- AuGeIn2Sr [I4mm, no. 107]: GGA-PBEsol K0 61 GPa
- SSe5Zn6 [P31m, no. 157]: GGA-PBEsol K0 67 GPa